Formula, Space group, Case, Theory, Remark, Defect formation enthalpy ΔHf [eV]
Ti2CGe, R-3m, "neutral Ge-on-Ti antisite, 28-atom cell, from the pure elements", DFT-PBEsol, -, 3.70
tetragonal Ti2FeCoSb2, "I-42d, No. 122", "neutral C at an interstitial site, 24-site supercell, all Δμ = 0 relative to the elemental phases", DFT-PBEsol, -, 1.55
tetragonal Ta2Ir2Au, "P4/mbm, No. 127", "neutral vacancy on the Au sublattice, 30-site supercell, all Δμ = 0 relative to the elemental phases", PET-MAD-S 1.6 (machine-learned potential), -, 1.77
hexagonal Ba2PtCuSb2, "P-6m2, No. 187", "neutral vacancy on the Cu sublattice, 24-site supercell, all Δμ = 0 relative to the elemental phases", DFT-PBEsol, -, 0.59
tetragonal ScNb2Rh9, "P4/mmm, No. 123", "neutral Nb-on-Sc antisite, 48-site supercell, all Δμ = 0 relative to the elemental phases", DFT-HSE06, doubtful: it includes the strain energy of another functional's geometry, 0.13
tetragonal AuSnSb2, "I-42d, No. 122", "neutral Au-on-Sb antisite, 32-site supercell, all Δμ = 0 relative to the elemental phases", DFT-HSE06, doubtful: it includes the strain energy of another functional's geometry, 0.83
hexagonal Nb4AlC2As, "P-6m2, No. 187", "neutral vacancy on the As sublattice, 32-site supercell, all Δμ = 0 relative to the elemental phases", optB86b-vdW, doubtful: it includes the strain energy of another functional's geometry, 2.34
orthorhombic ZrTa2N4, "Cmcm, No. 63", "neutral Ta-on-Zr antisite, 42-site supercell, all Δμ = 0 relative to the elemental phases", DFT-r2SCAN, -, 1.86
trigonal Ru2BiO6, "P-31m, No. 162", "neutral Bi interstitial, 27-site supercell, all Δμ = 0 relative to the elemental phases", SevenNet-0 (machine-learned potential), -, 0.33
tetragonal Sc2PdAu, "P4/mmm, No. 123", "neutral vacancy on the Pd sublattice, 32-site supercell, all Δμ = 0 relative to the elemental phases", SOGGA11, doubtful: it includes the strain energy of another functional's geometry, 1.71
hexagonal SrBi2O6, "P6_3/mcm, No. 193", "neutral vacancy on the Bi sublattice, 36-site supercell, all Δμ = 0 relative to the elemental phases", MACE-MPA-0 (machine-learned potential), -, 9.43
tetragonal Ba2CuGa3Al4, "P-4m2, No. 115", "neutral vacancy on the Ga sublattice (5-fold site), 30-site supercell, all Δμ = 0 relative to the elemental phases", DFT-HSE06, doubtful: it includes the strain energy of another functional's geometry, 1.76
tetragonal SrRhGe2Si, "I4mm, No. 107", "neutral vacancy on the Si sublattice, 45-site supercell, all Δμ = 0 relative to the elemental phases", PET-OMAD-S (machine-learned potential), -, 1.82
tetragonal MgCdZnO3, "P-4m2, No. 115", "neutral vacancy on the O sublattice (next to 2 Cd and 2 Zn), 48-site supercell, all Δμ = 0 relative to the elemental phases", vdW-DF-C09, doubtful: it includes the strain energy of another functional's geometry, 3.36
tetragonal Zr4ZnGa, "I422, No. 97", "neutral Ga-on-Zr antisite, 24-site supercell, all Δμ = 0 relative to the elemental phases", DFT-r2SCAN, -, 0.46
tetragonal LaRu2SiAs, "I4mm, No. 107", "neutral vacancy on the Ru sublattice, 25-site supercell, all Δμ = 0 relative to the elemental phases", DFT-r2SCAN, -, 1.78
trigonal NbW3S5Te3, "P3m1, No. 156", "neutral vacancy on the Te sublattice (site 3 of 3), 36-site supercell, all Δμ = 0 relative to the elemental phases", r²SCAN+rVV10, -, 1.28
Y3CuO, Cmcm, "neutral Cu vacancy, 30-atom cell, from the pure elements", DFT-PBEsol, -, 1.17
WPd2, Immm, "neutral W vacancy, 27-atom cell, Pd-rich", r²SCAN+rVV10, -, 1.74
BaCaN4, C2, "neutral Ca vacancy, 24-atom cell, from the pure elements", DFT-PBEsol, -, 3.00
AsSeCl, -, "neutral As-on-Se antisite in a sheet, 36-site supercell, all Δμ = 0 relative to the elemental phases", DFT-HSE06, doubtful: it includes the strain energy of another functional's geometry, 1.20
rhombohedral ordered Ga0.125Al0.875As0.5Sb0.5, "R3m, No. 160", "neutral Al-on-As antisite (site 4 of 4), 48-site supercell, all Δμ = 0 relative to the elemental phases", DFT-PBEsol, -, 3.20
hexagonal SrRh6Ge3Si, "P-6m2, No. 187", "neutral Si-on-Rh antisite (5-fold site), 33-site supercell, all Δμ = 0 relative to the elemental phases", DFT-PBEsol, -, 1.40
monoclinic Al2BP3, "Cm, No. 8", "neutral vacancy on the B sublattice (site 2 of 2), 72-site supercell, all Δμ = 0 relative to the elemental phases", DFT (LDA), doubtful: it includes the strain energy of another functional's geometry, 2.55